Computed values

r2SCAN+rVV10 predicts that wurtzite TeZn (space group P63mc) has a relative energy of the rock-salt structure of 294 meV per atom.